Computed values

| crystal | symmetry | system | theory | computed smallest direct gap [eV] | experiment |
|---|---|---|---|---|---|
| cubic ScBaLiTeO6 | F-43m, no. 216 | - | HSE03 | 2.568 | - |
| ZrTi3O8 | Cm | - | TPSS | 2.709 | - |
| tetragonal Y2O3 | P-421c, no. 114 | using the Bi2O3 cell parameters | GGA-PBEsol | 3.477 | unstrained Y2O3 (cubic, Ia-3): band gap 5.6 eV |
| hexagonal BiTeF | P63mc, no. 186 | - | GGA-PBEsol | 1.333 | - |
| wurtzite CdS | P63mc, no. 186 | - | PW91 | 1.087 | band gap 2.4 eV (greenockite) |
| orthorhombic Al3LuLa2O9 | Cmmm, no. 65 | P = 6 GPa | SCAN | 4.149 | - |
| hexagonal AlYO3 | P63/mmc, no. 194 | - | GGA-PBE | 3.890 | - |
| cubic RbGeI3 | Pm-3m, no. 221 | - | GW (G₀W₀@PBE) | 0.753 | - |